First-principles data

Crystal	Symmetry	System	Method	Result
monoclinic As₂GaIn₇P₆	Pm	-	GAM	calculated widest gap near the Fermi level 0.726 eV; calculated gap between filled and empty levels 0.726 eV
tetragonal AgCuGeHgSe₄	I4̄	-	LC-ωPBE+SOC	calculated widest gap near the Fermi level 4.574 eV; calculated gap between filled and empty levels 4.574 eV
S₃SeSnTi	-	neutral selenium vacancy (next to 2 Sn and 1 Ti) in a sheet, 36-atom cell	hybrid DFT (HSE06)	calculated widest gap near the Fermi level 1.071 eV; calculated gap between filled and empty levels 1.071 eV; net spin moment of the cell 2 μB; largest spin moment on one atom 0.630 μB
trigonal Al₂In₃N₈Sc₃	P3m1	neutral indium on the aluminum site (site 2 of 2), 32-atom cell	DFT (r2SCAN)	calculated widest gap near the Fermi level 1.961 eV; calculated gap between filled and empty levels 1.961 eV
trigonal Mn₂S₆Ti	P3̄m1	-	hybrid DFT (HSE06)	calculated widest gap near the Fermi level 0.285 eV; calculated gap between filled and empty levels 0.285 eV; largest spin moment on one atom 3.295 μB
trigonal Cd₃Mg₃S₂Se₄	P3m1	mercury on the cadmium site (next to 3 S and 1 Se), 1 in 12	hybrid DFT (HSE06)	calculated widest gap near the Fermi level 1.902 eV; calculated gap between filled and empty levels 1.902 eV
K2MnF6	Fm-3m	-	SOGGA11	calculated widest gap near the Fermi level 2.237 eV; calculated gap between filled and empty levels 2.237 eV
orthorhombic SSe₆Zn₇	Imm2	-	EV93	calculated widest gap near the Fermi level 2.031 eV; calculated gap between filled and empty levels 2.031 eV